{"formula": "Co5Pt3Ge4", "sg": "Pm", "xc": "SOGGA", "density of states within about 0.4 eV of the Fermi energy [states/eV per atom]": 0.839, "spin polarisation in the vicinity of the Fermi level [%]": -37.87, "maximum atom-resolved spin moment [μB]": 1.168}
{"formula": "K2MnI2Cl4", "sg": "I4/mmm", "xc": "DFT (LDA)", "maximum atom-resolved spin moment [μB]": 2.886}